CdZnTe2 (space group P3m1), +0.8% uniaxial strain along [1-100] by DFT (PBEsol) => mean lateral strain ε_lat -0.245 %
Ge3Sn (space group P-4m2), -1.2% uniaxial strain along [110] by DFT (PBE) => mean lateral strain ε_lat 0.354 %
InGa3Se2S2 (space group P3m1), +1% uniaxial strain along [11-20] by PBE+D3(BJ) => mean lateral strain ε_lat -0.237 %
Ba4PbTi5O15 (space group P4/mmm), -0.5% uniaxial strain along [110] by DFT (r2SCAN) => mean lateral strain ε_lat 0.116 %
PdCu7In4 (space group P-3m1), -0.5% uniaxial strain along [11-20] by DFT (PBEsol) => mean lateral strain ε_lat 0.235 %
Ca4ZnO5 (space group I4/mmm), -1.5% uniaxial strain along [001] by DFT (PBE) => mean lateral strain ε_lat 0.401 %
LiLaV2O7 (space group I-4m2), +1% uniaxial strain along [110] by DFT (r2SCAN) => mean lateral strain ε_lat -0.459 %
HfSn3S8 (space group R-3m), -0.5% uniaxial strain along [1-100] by DFT (PBE) => mean lateral strain ε_lat 0.115 %
NbMoTe4 (space group P-6m2), -1.5% uniaxial strain along [11-20] by rVV10 => mean lateral strain ε_lat 0.560 %
stannite Cu2MnSnS4 (space group I-42m), +0.75% uniaxial strain along [100] by DFT (PBE) (remark: doubtful) => mean lateral strain ε_lat -0.369 %
ZrTiGe2 (space group R-3m), -1.6% uniaxial strain along [0001] by DFT (PBE) => mean lateral strain ε_lat 0.701 %
NbW2CN2 (space group P-6m2), +1.2% uniaxial strain along [0001] by DFT (LDA) => mean lateral strain ε_lat -0.275 %
Ti3Co3GeSi2 (space group P-6), +2.4% uniaxial strain along [1-100] by DFT (LDA) => mean lateral strain ε_lat -0.710 %
MnFe (space group P4/mmm), +0.8% uniaxial strain along [001] by DFT (PBEsol) (remark: doubtful) => mean lateral strain ε_lat -0.268 %
CuPt-type InGaP2, +1% uniaxial strain along [0001] by DFT (PBEsol) => mean lateral strain ε_lat -0.218 %
LaAgTa2O7 (space group I-4m2), +2% uniaxial strain along [110] by DFT (PBE) => mean lateral strain ε_lat -0.705 %
SrCr2As2 (space group I4/mmm), +2.4% uniaxial strain along [001] by DFT (PBE) => mean lateral strain ε_lat -0.823 %
CuCo2O4 (space group R3m), +3% uniaxial strain along [0001] by DFT (PBEsol) => mean lateral strain ε_lat -0.997 %
Hf3ZrO8 (space group P-42m), +2% uniaxial strain along [001] by DFT (PBEsol) => mean lateral strain ε_lat -0.209 %
Ti3SeS2 (space group P-6m2), -0.5% uniaxial strain along [0001] by DFT (PBE) => mean lateral strain ε_lat 0.149 %
SnSi4Ge5 (space group I-4m2), +1% uniaxial strain along [001] by DFT (PBEsol) => mean lateral strain ε_lat -0.274 %
TiSiO4 (space group P-6m2), +1% uniaxial strain along [1-100] by DFT (LDA) => mean lateral strain ε_lat -0.398 %
Ti5NbC3N3 (space group P3m1), -3% uniaxial strain along [1-100] by DFT (PBE) => mean lateral strain ε_lat 0.693 %
Ba2CoCuO6 (space group P-3m1), -3% uniaxial strain along [0001] by DFT (PBEsol) (remark: doubtful) => mean lateral strain ε_lat 0.569 %
CoAg3Cu2Sn6 (space group P-3m1), +3% uniaxial strain along [11-20] by DFT (PBEsol) => mean lateral strain ε_lat -1.139 %
FeCoPtNi (space group Pmmm), +0.8% uniaxial strain along [001] by DFT (PBEsol) (remark: doubtful) => mean lateral strain ε_lat -0.277 %
T-La2CuO4 (space group I4/mmm), +1% uniaxial strain along [001] by DFT (r2SCAN) => mean lateral strain ε_lat -0.289 %
chalcopyrite CuInSe2 (space group I-42d), +2.25% uniaxial strain along [110] by DFT (PBE) => mean lateral strain ε_lat -0.705 %
Mg2TiGeO6 (space group R3), +1.6% uniaxial strain along [0001] by DFT (PBEsol) => mean lateral strain ε_lat -0.303 %
SiC (space group R-3m), -0.8% uniaxial strain along [11-20] by DFT (PBE) => mean lateral strain ε_lat 0.097 %
NiTeSe (space group P3m1), +2% uniaxial strain along [0001] by DFT (PBEsol) => mean lateral strain ε_lat -0.372 %
SnSi5C6 (space group P3m1), +3% uniaxial strain along [0001] by DFT (PBEsol) => mean lateral strain ε_lat -0.306 %